According to r2SCAN+rVV10, the reaction WF6 → WF5* + F* (dissociative adsorption) on adsorbate-free MgO(100) (1.41 nm² supercell) has a Bader charge of the reacting Mg atom at the transition state of 1.76 e, a Bader charge of the reacting O atom at the transition state of -1.14 e, a Bader charge of the reacting W atom at the transition state of 3.39 e and a Bader charge of the reacting F atom at the transition state of -0.79 e.